DFT results

| crystal | system | method | remark | result |
|---|---|---|---|---|
| antipolar orthorhombic (Pbca) Hf0.5Zr0.5O2 with Mg on 3.12% of the cation sites and compensating vacancies on 1.56% of the O sites | clamped to the polar phase's (001) plane at +2% biaxial strain, in its own lowest orientation, one quasi-random Zr16Hf15MgO63 cell | HSE06 on r2SCAN+rVV10 geometries | not checked against measurements | highest occupied level relative to that of the polar Pca2_1 film, aligned at the anions -0.10 eV; conduction-band offset relative to the polar Pca21 film (anion-aligned) 0.16 eV |
| BH2I/Mo(321) adsorption system | - | detailed balance with unit sticking on rev-vdW-DF2 | this method missed its lab check on binding energies | log₁₀ of the desorption rate coefficient in s⁻¹ at 200 °C -18.4; log₁₀ of the desorption rate coefficient in s⁻¹ at 300 °C -12.3; log₁₀ of the desorption rate coefficient in s⁻¹ at 400 °C -8.0 |
| alpha-quartz SiO2 | point defect V(Si), net spin moment: 1 μB for charge -1, 0 μB for charge -2, metastable defect configuration for charge -2 | DFT-r2SCAN | one charge is never the lowest (negative U); such values missed their lab check | FWHM at 0 K of the luminescence from electron capture by a centre of charge -1 0.59 eV; emission FWHM at 0 K for hole capture in charge state -2 0.54 eV |
| hydrogenated amorphous Si network (H12Si108) in which 10% of the atoms are H | one CH4 molecule, diffusion bottleneck in a single cell, its center 1 Å from the closest atom of the guest-free glass, closest contact d(H–Si) = 2.10 Å | r2SCAN+rVV10 | not checked against measurements; a learned potential made the glass; bonds of the glass change; what the saddle joins is unconfirmed; the barrier is only a lower bound for its path; one of the path's saddles is unconfirmed, so the barrier may be too low; a lower path may be missing | permeation barrier (highest point on the lowest-barrier path through the glass, relative to the free gas) 4.84 eV; diffusion barrier (highest point on the lowest-barrier path through the glass, relative to the lowest-energy site) 5.16 eV; ZPE correction to the permeation barrier -0.03 eV |